DFT results

| compound | system | functional | breaking Co-H bond distance at the TS [Å] | ν‡ (magnitude of the imaginary frequency, fixed slab) [cm⁻¹] | q_ads(TS), net Bader charge [e] | change in forward activation energy on including zero-point energy [eV] |
|---|---|---|---|---|---|---|
| elementary step CoH(PF₃)₄* → Co(PF₃)₄* + H* on CoSi(100) (Co/Si termination, PF₃ precoverage 2.6 nm⁻²) | surface cell area 1.56 nm² | rev-vdW-DF2 | 2.88 | 278 | -0.68 | -0.09 |